Calculated properties

Cu2 Sc1 Si2 [I4/mmm] was studied in PBEsol, quasi-harmonic to first order, where its mean linear thermal expansion at 300 K by PBEsol equals 11.4 10⁻⁶/K, its mean linear thermal expansion from 300 to 1000 K by PBEsol equals 12.4 10⁻⁶/K and its mean Grüneisen parameter at 300 K by PBEsol equals 1.72.
Al4 Ga2 P5 Si5 [R3m] was studied in PBEsol, quasi-harmonic to first order, where its mean linear thermal expansion at 300 K by PBEsol equals 2.2 10⁻⁶/K, its mean linear thermal expansion from 300 to 1000 K by PBEsol equals 3.2 10⁻⁶/K, its mean Grüneisen parameter at 300 K by PBEsol equals 0.32 and its thermal pressure coefficient at 300 K by PBEsol equals 0.55 MPa/K.
Within PBEsol, quasi-harmonic to first order, MnP-type WP is found to have a mean linear thermal expansion at 300 K by PBEsol of 6.3 10⁻⁶/K, a mean linear thermal expansion from 300 to 1000 K by PBEsol of 7.0 10⁻⁶/K and a mean Grüneisen parameter at 300 K by PBEsol of 1.72.
Within PBEsol, quasi-harmonic to first order, hexagonal Ni2P is found to have a mean linear thermal expansion at 300 K by PBEsol of 13.8 10⁻⁶/K, a mean linear thermal expansion from 300 to 1000 K by PBEsol of 14.9 10⁻⁶/K, a mean Grüneisen parameter at 300 K by PBEsol of 2.52 and a thermal pressure coefficient at 300 K by PBEsol of 8.77 MPa/K. When it is measured, the linear thermal expansion coefficient is 15.05 10⁻⁶/K (300 to 1073 K).
Al1 Ge3 Si6 [Imm2] was studied in PBEsol, quasi-harmonic to first order, where its mean linear thermal expansion at 300 K by PBEsol equals 2.5 10⁻⁶/K, its mean linear thermal expansion from 300 to 1000 K by PBEsol equals 3.4 10⁻⁶/K and its mean Grüneisen parameter at 300 K by PBEsol equals 0.35.
Within PBEsol, quasi-harmonic to first order, AuCu3-type TmTl3 is found to have a mean linear thermal expansion at 300 K by PBEsol of 21.6 10⁻⁶/K and a mean Grüneisen parameter at 300 K by PBEsol of 2.22.
N1 P1 V3 [Cmcm] was studied in PBEsol, quasi-harmonic to first order, where its mean linear thermal expansion at 300 K by PBEsol equals 8.8 10⁻⁶/K, its mean linear thermal expansion from 300 to 1000 K by PBEsol equals 10.2 10⁻⁶/K, its mean Grüneisen parameter at 300 K by PBEsol equals 1.98 and its thermal pressure coefficient at 300 K by PBEsol equals 6.25 MPa/K.
rock-salt YbSe [Fm-3m] was studied in PBEsol, quasi-harmonic to first order, where its mean linear thermal expansion at 300 K by PBEsol equals 14.7 10⁻⁶/K, its mean linear thermal expansion from 300 to 1000 K by PBEsol equals 15.0 10⁻⁶/K, its mean Grüneisen parameter at 300 K by PBEsol equals 1.49 and its thermal pressure coefficient at 300 K by PBEsol equals 2.58 MPa/K.